Computed values

Within DFT (PBE), hexagonal Co5Cu (No. 187) (+1.5% (0001) biaxial strain) is found to have a length of lattice vector a of 2.534 Å, a lattice constant c of 12.13 Å, a density ρ of 8.813 g cm⁻³, a mean nearest-neighbor separation of 2.461 Å, a minimum first-shell distance around Co of 2.438 Å and a maximum distance from Co to its first-shell neighbors of 2.572 Å. Within DFT (r2SCAN), NbH (I4/mmm) (+1.5% biaxial strain in the (001) plane) is found to have a length of lattice vector a of 3.256 Å, a lattice constant c of 3.867 Å, a density ρ of 7.609 g cm⁻³, a mean nearest-neighbor separation of 1.933 Å, a minimum first-shell distance around H of 1.933 Å and a maximum distance from H to its first-shell neighbors of 1.933 Å. As measured, unstrained NbH (phase not stated) has a density of 7.6 g/cm³.